Computed values

We ran r2SCAN on an In atom (bonded to 5 O at 2.03 to 2.44 Å) in a-In–Ga–Zn–O with cation ratio In:Ga:Zn = 3:2:1 (defect-free, quenched sample 2) (remark: such values missed their lab check, which had only other elements; a learned potential made the glass) and found that its quadrupole coupling C_Q of ¹¹⁵In is -270 MHz and its field-gradient asymmetry η is 0.19. We ran HSE06 on r2SCAN geometries on an In atom (bonded to 5 O; 3.09 Å from the defect) at interstitial H (charge +1; as a hydroxyl; nearest metals Zn at 2.4 Å, In at 2.6 Å, In at 2.9 Å, In at 3.1 Å and Ga at 3.2 Å) in amorphous InGaZnO4 of low density (5.24 g/cm³) (remark: such values missed their lab check, which had only other elements; a learned potential made the glass) and found that its quadrupole coupling C_Q of ¹¹⁵In is 240 MHz. We ran LAK on r2SCAN geometries on an In atom (bonded to 6 O; 3.63 Å from the defect) at interstitial H (charge -1; as H on metal; nearest metals Ga at 1.8 Å, In at 1.8 Å, Zn at 2.5 Å, In at 2.8 Å and Ga at 2.8 Å) in amorphous In-Ga-Zn oxide (In:Ga:Zn = 4:2:3) (remark: such values missed their lab check, which had only other elements; a learned potential made the glass; usually not the lowest form at this charge) and found that its quadrupole coupling C_Q of ¹¹⁵In is -104 MHz. We ran LAK on r2SCAN geometries on an In atom (bonded to 5 O; to 6 O without the defect; 2.64 Å from the defect) at an O vacancy (charge +2; the missing O was bonded to 3 In; nearest metals In at 2.6 Å, In at 2.6 Å, In at 2.7 Å, In at 3.1 Å and In at 3.5 Å) in a-In–Ga–Zn–O with cation ratio In:Ga:Zn = 3:1:1 (remark: such values missed their lab check, which had only other elements; a learned potential made the glass) and found that its quadrupole coupling C_Q of ¹¹⁵In is -236 MHz. We ran r2SCAN on an In atom (bonded to 6 O; to 5 O without the defect; 2.80 Å from the defect) at interstitial H (charge -1; as a hydroxyl; nearest metals Ga at 2.4 Å, In at 2.8 Å, In at 3.0 Å, In at 3.1 Å and In at 3.1 Å) in a-In–Ga–Zn–O with cation ratio In:Ga:Zn = 10:1:1 (remark: such values missed their lab check, which had only other elements; a learned potential made the glass; metals trap two of the electrons, and in HSE06 such forms are almost never as stable as charge +1; includes a lasting rearrangement of the glass) and found that its quadrupole coupling C_Q of ¹¹⁵In is 403 MHz and its field-gradient asymmetry η is 0.74. When an In atom (bonded to 6 O at 2.08 to 2.54 Å) in a-In–Ga–Zn–O with cation ratio In:Ga:Zn = 3:1:2 (defect-free, quenched sample 7) is calculated with r2SCAN with semicore states (remark: such values missed their lab check, which had only other elements; a learned potential made the glass), the quadrupole coupling C_Q of ¹¹⁵In is -159 MHz. We ran r2SCAN on an In atom (bonded to 5 O; to 6 O without the defect; 2.79 Å from the defect) at interstitial H (charge -1; as a hydroxyl; nearest metals Ga at 2.3 Å, In at 2.5 Å, Ga at 2.6 Å, In at 2.8 Å and Ga at 2.9 Å) in a-In–Ga–Zn–O with cation ratio In:Ga:Zn = 1:2:1 (remark: such values missed their lab check, which had only other elements; a learned potential made the glass; it may ionize in a larger cell; metals trap two of the electrons, and in HSE06 such forms are almost never as stable as charge +1; includes a lasting rearrangement of the glass) and found that its quadrupole coupling C_Q of ¹¹⁵In is 217 MHz and its field-gradient asymmetry η is 0.81. When an In atom (bonded to 5 O at 2.06 to 2.22 Å) in amorphous In-Ga oxide (In:Ga = 2:1) (defect-free, quenched sample 2) is calculated with r2SCAN with semicore states (remark: such values missed their lab check, which had only other elements; a learned potential made the glass), the quadrupole coupling C_Q of ¹¹⁵In is 212 MHz.